trigonal Ge7C (P3m1), neutral antisite C on the Ge sublattice (C(Ge)) (site 3 of 7), 32-atom supercell / PBEsol / DOS near EF (about ±0.4 eV) 0.160 states/eV per atom
tetragonal FeNi2Ge (P4/mmm) / PBE (remark: not the ground state) / DOS near EF (about ±0.4 eV) 0.802 states/eV per atom / spin polarisation of the electronic states near the Fermi level -50.04 % / maximum site-projected spin moment 2.081 μ_B
CoCuSn2 (P-3m1) / PBEsol / DOS near EF (about ±0.4 eV) 0.642 states/eV per atom / Hill-averaged shear modulus GH 47.13 GPa / Hill Young's modulus EH 124.3 GPa / elastic stiffness c11 160.8 GPa / elastic stiffness c12 97.55 GPa / elastic stiffness c13 81.73 GPa
rock-salt TiN (Fm-3m), neutral Ti monovacancy (V(Ti)), 32-atom supercell / PBEsol (remark: doubtful: the result may have an error that comes from the set-up or the analysis) / DOS near EF (about ±0.4 eV) 0.425 states/eV per atom